crystal  space group  method  remark  result
CaCu9Si2(110) slab  No. 141  r2SCAN  -  work function 3.9 eV
olivine-type LiInSiO4  -  G0W0 from r²SCAN, before the exciton  -  calculated band gap by G0W0, before the exciton 6.17 eV
ThCr2Si2-type SrCo2P2  No. 139  r²SCAN+rVV10  the magnetic order is undecided  net magnetic moment 0.2 μB/atom
AgNO3  No. 161  the study of doping limits (r²SCAN, against HSE06's band edges)  -  n-type doping limit below the conduction-band bottom 1.56 eV